Simulation summary

Crystal & Theory & Remark & Forward barrier E_a,fwd, referenced to the adsorbed reactant [eV] \\
\hline
CH3C(CH3)NC(CH3)N(ads) → CH3C(CH3)N(ads) + CH3CN(ads) on mixed-terminated (Co/Si) CoSi(100) & r2SCAN+rVV10//rev-vdW-DF2 & the same calculation in rev-vdW-DF2 missed its lab check; the energy of spin polarization is rev-vdW-DF2's; the slab's lower magnetic state isn't used & 0.61 \\
the reaction MoH2* → MoH* + H* on Si-terminated tetragonal MoSi2(112) & rev-vdW-DF2 & this method missed its lab check; the barrier may be too low, as DFT didn't follow the whole path & 0.62 \\